Crystal & Symmetry & Case & Functional & Result & measured \\
\hline
rhombohedral Pb₃Sb₄O₉ & R3 & - & r2SCAN & calculated density 6.83 g/cc; formation energy with respect to competing phases 44 meV per atom; cohesive energy 4.08 eV atom⁻¹ & - \\
orthorhombic divanadium trioxide & Ibca & - & r2SCAN+U & formation energy from the elements -2.52 eV atom⁻¹ & V2O3 (R-3c): formation enthalpy = -1210 kJ/mol (298 K) \\
tetragonal GaCo₄MnVSi & I4₁md & - & r2SCAN & net spin moment 0.88 μB/atom & - \\
hexagonal W₅B₄C₃ & P-6m2 & (10-10) facet & r2SCAN & E_surf 3.65 J m⁻² & - \\
monoclinic LiLa₂O₆As & C2 & - & r2SCAN & incompressibility 105 GPa & - \\
trigonal BeB₂₃As₂₃Te & P3m1 & - & r2SCAN+rVV10 & computed E_gap 1.00 eV & - \\
tetragonal Sn₄Au₃SiP₆ & I-42m & - & r2SCAN+rVV10 & calculated density 7.10 g/cc; cohesive energy 3.74 eV atom⁻¹ & - \\
trigonal In₃O & P-3m1 & spin-orbit: if heavy & r2SCAN & ω_log (r2SCAN, with any SOC correction) 6.3 meV; London magnetic penetration depth of the defect-free crystal (r2SCAN plus any SOC correction) 45 nm; r2SCAN superconducting coherence length in the clean limit, including any spin-orbit correction 89 nm; relative spread of the superconducting gap over the Fermi surface (r2SCAN, with any SOC correction) 32 %; product λ⟨ω²⟩ of EPC constant and mean square phonon frequency in r2SCAN, with any SOC correction 114 meV² & - \\